Computed values

FrPaAs2 (#166)
functional: r2SCAN+rVV10
mean Bader basin volume (Fr): 41.7 Å³
mean Bader basin volume (Pa): 22.1 Å³
mean Bader basin volume (As): 35.1 Å³

SrMg3Al8 (#156)
functional: r2SCAN
mean Bader basin volume (Sr): 18.3 Å³
mean Bader basin volume (Mg): 7.7 Å³
mean Bader basin volume (Al): 24.5 Å³

NaFeF4 (P21/c)
functional: r2SCAN+U
mean Bader basin volume (Na): 8.6 Å³
mean Bader basin volume (Fe): 7.2 Å³
mean Bader basin volume (F): 15.2 Å³

LuOsO4 (P-1)
functional: r2SCAN
mean Bader basin volume (Lu): 11.8 Å³
mean Bader basin volume (Os): 10.8 Å³
mean Bader basin volume (O): 12.1 Å³

BaCaMgSbP (#36)
functional: r2SCAN+rVV10
mean Bader basin volume (Ba): 30.6 Å³
mean Bader basin volume (Ca): 15.2 Å³
mean Bader basin volume (Mg): 7.4 Å³
mean Bader basin volume (Sb): 52.5 Å³
mean Bader basin volume (P): 44.6 Å³

TiCrSi (Pnma)
functional: r2SCAN
mean Bader basin volume (Ti): 10.6 Å³
mean Bader basin volume (Cr): 12.7 Å³
mean Bader basin volume (Si): 19.1 Å³

ScAg3Zn8 (#156)
functional: r2SCAN
mean Bader basin volume (Sc): 11.6 Å³
mean Bader basin volume (Ag): 19.1 Å³
mean Bader basin volume (Zn): 14.5 Å³

NiSn6Bi (C2/m)
functional: r2SCAN
mean Bader basin volume (Ni): 15.9 Å³
mean Bader basin volume (Sn): 29.5 Å³
mean Bader basin volume (Bi): 35.9 Å³

Ba3Zn2Sn7 (#65)
functional: r2SCAN
mean Bader basin volume (Ba): 28.0 Å³
mean Bader basin volume (Zn): 19.9 Å³
mean Bader basin volume (Sn): 33.4 Å³

NiC4N6 (P42/mnm)
functional: r2SCAN
mean Bader basin volume (Ni): 8.7 Å³
mean Bader basin volume (C): 7.5 Å³
mean Bader basin volume (N): 17.8 Å³

ordered Mg0.75Zn0.25O (#65)
functional: r2SCAN
mean Bader basin volume (Mg): 4.5 Å³
mean Bader basin volume (Zn): 8.5 Å³
mean Bader basin volume (O): 13.3 Å³

Li3CuO3 (#136)
functional: r2SCAN
mean Bader basin volume (Li): 3.0 Å³
mean Bader basin volume (Cu): 11.6 Å³
mean Bader basin volume (O): 15.4 Å³

EuB12H12 (#159)
functional: r2SCAN
mean Bader basin volume (Eu): 19.6 Å³
mean Bader basin volume (B): 6.5 Å³
mean Bader basin volume (H): 10.4 Å³

Lu2HfIr3 (#123)
functional: r2SCAN
mean Bader basin volume (Lu): 13.1 Å³
mean Bader basin volume (Hf): 11.9 Å³
mean Bader basin volume (Ir): 23.8 Å³

CaFe2Ga (#51)
functional: r2SCAN
mean Bader basin volume (Ca): 14.3 Å³
mean Bader basin volume (Fe): 15.4 Å³
mean Bader basin volume (Ga): 26.7 Å³

Ba3P3O10Cl (Pca21)
functional: r2SCAN
mean Bader basin volume (Ba): 24.8 Å³
mean Bader basin volume (P): 2.9 Å³
mean Bader basin volume (O): 16.4 Å³
mean Bader basin volume (Cl): 35.1 Å³

Ni2RuCu (#123)
functional: r2SCAN
mean Bader basin volume (Ni): 10.7 Å³
mean Bader basin volume (Ru): 13.5 Å³
mean Bader basin volume (Cu): 11.2 Å³

PdPtGa2 (#4)
functional: r2SCAN
mean Bader basin volume (Pd): 16.5 Å³
mean Bader basin volume (Pt): 19.3 Å³
mean Bader basin volume (Ga): 11.7 Å³

CuAu3 (Pm-3m)
functional: r2SCAN
mean Bader basin volume (Cu): 11.4 Å³
mean Bader basin volume (Au): 17.7 Å³

Ca4GaSi3 (#25)
functional: r2SCAN
mean Bader basin volume (Ca): 15.3 Å³
mean Bader basin volume (Ga): 32.9 Å³
mean Bader basin volume (Si): 33.7 Å³

La3EuO4Cl4 (#25)
functional: r2SCAN
mean Bader basin volume (La): 18.9 Å³
mean Bader basin volume (Eu): 16.3 Å³
mean Bader basin volume (O): 12.7 Å³
mean Bader basin volume (Cl): 26.6 Å³

AgNb2F12 (#2)
functional: r2SCAN+rVV10
mean Bader basin volume (Ag): 14.9 Å³
mean Bader basin volume (Nb): 8.6 Å³
mean Bader basin volume (F): 14.7 Å³

E-Mg3Cr2Al18
functional: r2SCAN
mean Bader basin volume (Mg): 7.0 Å³
mean Bader basin volume (Cr): 18.7 Å³
mean Bader basin volume (Al): 17.5 Å³

MgCrAu6 (#123)
functional: r2SCAN
mean Bader basin volume (Mg): 5.6 Å³
mean Bader basin volume (Cr): 11.5 Å³
mean Bader basin volume (Au): 20.1 Å³

Ag2CuPtO4 (#10)
functional: r2SCAN+U
mean Bader basin volume (Ag): 19.6 Å³
mean Bader basin volume (Cu): 11.0 Å³
mean Bader basin volume (Pt): 12.1 Å³
mean Bader basin volume (O): 10.7 Å³

Li(NH3)2NH2 (#20)
functional: r2SCAN+rVV10
mean Bader basin volume (Li): 3.3 Å³
mean Bader basin volume (N): 18.0 Å³
mean Bader basin volume (H): 3.8 Å³

Pr2MgPdO6 (#14)
functional: r2SCAN
mean Bader basin volume (Pr): 16.5 Å³
mean Bader basin volume (Mg): 4.4 Å³
mean Bader basin volume (Pd): 10.4 Å³
mean Bader basin volume (O): 12.4 Å³

FeCu3 (#166)
functional: r2SCAN
mean Bader basin volume (Fe): 11.6 Å³
mean Bader basin volume (Cu): 11.6 Å³

KAgCl2 (Cmcm)
functional: r2SCAN+rVV10
mean Bader basin volume (K): 21.0 Å³
mean Bader basin volume (Ag): 23.1 Å³
mean Bader basin volume (Cl): 31.3 Å³

CsAgHg2Cl6 (#15)
functional: r2SCAN+rVV10
mean Bader basin volume (Cs): 36.4 Å³
mean Bader basin volume (Ag): 23.7 Å³
mean Bader basin volume (Hg): 22.7 Å³
mean Bader basin volume (Cl): 30.8 Å³

NbRhGa2 (#123)
functional: r2SCAN
mean Bader basin volume (Nb): 16.1 Å³
mean Bader basin volume (Rh): 16.7 Å³
mean Bader basin volume (Ga): 13.4 Å³

Ni8In2As (P4/mmm)
functional: r2SCAN
mean Bader basin volume (Ni): 12.1 Å³
mean Bader basin volume (In): 14.3 Å³
mean Bader basin volume (As): 14.7 Å³